First-principles data

Al1 Ca1 Si1 (space group I4₁md, No. 109), (100) facet, 12.6 Å slab by r²SCAN+D3(BJ) (remark: doubtful: it includes the strain energy of another functional's geometry) -> surface energy per unit area 1.1 J/m^2
Ag2 Ba1 Se2 Si1 Te2 (space group Fmm2, No. 42), (110) facet, 3.6 Å slab by HISS (remark: doubtful: it includes the strain energy of another functional's geometry) -> surface energy per unit area 0.2 J/m^2
Co5Ga6 (space group Immm), (001) surface, 12.0 Å film by r2SCAN -> surface energy per unit area 1.5 J/m^2
Pd1 Rh1 Sc2 (space group P4/mmm, No. 123), (110) facet, 11.3 Å slab by HSE06 (remark: doubtful: it includes the strain energy of another functional's geometry) -> surface energy per unit area 1.4 J/m^2
Al2 Cu1 Pt1 Ru2 (space group Cmmm, No. 65), (100) facet, 8.3 Å slab by HISS+SOC (remark: doubtful: it includes the strain energy of another functional's geometry) -> surface energy per unit area 2.4 J/m^2
Au1 Pd3 Sb8 (space group R-3, No. 148), (0001) facet, 11.3 Å slab by LDA (remark: doubtful: it includes the strain energy of another functional's geometry) -> surface energy per unit area 1.1 J/m^2
BaMg3La2 (space group P4/mmm), (101) surface, 11.4 Å film by HSE06 (remark: doubtful: it includes the strain energy of another functional's geometry) -> surface energy per unit area 0.8 J/m^2
Ba4 In1 O1 (space group I4₁/a, No. 88), (001) facet, 9.0 Å slab by PBEsol -> surface energy per unit area 0.4 J/m^2
Co1 Cu2 (space group P2/m, No. 10), (110) facet, 8.5 Å slab by LDA (remark: doubtful: it includes the strain energy of another functional's geometry) -> surface energy per unit area 2.9 J/m^2
Al1 Pt2 Y1 (space group R-3m, No. 166), (11-20) facet, 4.3 Å slab by HSEsol (remark: doubtful: it includes the strain energy of another functional's geometry) -> surface energy per unit area 1.6 J/m^2
ordered YTe₀.₅Se₀.₅ (space group P4mm, No. 99), (110) facet, 5.8 Å slab by WC (remark: doubtful: it includes the strain energy of another functional's geometry) -> surface energy per unit area 0.4 J/m^2
C1 Hf1 Ti2 (space group Cmmm, No. 65), (100) facet, 4.6 Å slab by r²SCAN+SOC -> surface energy per unit area 2.0 J/m^2